Calculated properties

Mg$_2$HfGa [P4/mmm] was studied in PBEsol, where its electronic density of states near the Fermi level (within about 0.2 eV) equals 0.421 states/eV per atom and its average electron speed at the Fermi level equals 5.245 10⁵ m/s.
Ti$_4$CoPt [P4/mmm] was studied in PBEsol, where its electronic density of states near the Fermi level (within about 0.2 eV) equals 0.704 states/eV per atom, its spin polarisation in the vicinity of the Fermi level equals -2.03 %, its G$_H$ equals 65.74 GPa, its modulus of elasticity (Hill average) equals 174.3 GPa, its elastic stiffness coefficient c$_{11}$ equals 241.9 GPa and its elastic stiffness coefficient c$_{12}$ equals 125.9 GPa.
CaCuSb$_2$ [P4/nmm] was studied in OFR2, where its electronic density of states near the Fermi level (within about 0.2 eV) equals 0.440 states/eV per atom.
Within HSE06, C54 TiGe2 [Fddd] (+3% uniaxial strain along [100], other dimensions held) is found to have an electronic density of states near the Fermi level (within about 0.2 eV) of 0.279 states/eV per atom, a strain energy of 9.842 meV atom⁻¹ and a uniaxial tensile stress (negative in compression) of 6.500 GPa.